Computed values

Crystal  Case  Theory  Remark  Result
4H-SiC  ruthenium interstitial defect, overall spin moment 0 μB when the defect charge is 0, 1 μB when it is -1  HSE06 hybrid DFT  one charge is never the lowest (negative U)  ΔQ in the one-dimensional configuration coordinate diagram (0/-1) 3.39 amu^½ Å; maximum displacement of any atom between the q = 0 and q = -1 geometries 0.39 Å
sapphire (Al2O3)  tungsten interstitial defect, net magnetization 0 μB (q = +6), 1 μB (q = +5), metastable geometry for q = +5  HISS  the same atoms are lower as another defect; one charge is never the lowest (negative U); an unsure charge correction  ΔQ in the one-dimensional configuration coordinate diagram (+6/+5) 1.09 amu^½ Å; maximum displacement of any atom between the q = +6 and q = +5 geometries 0.07 Å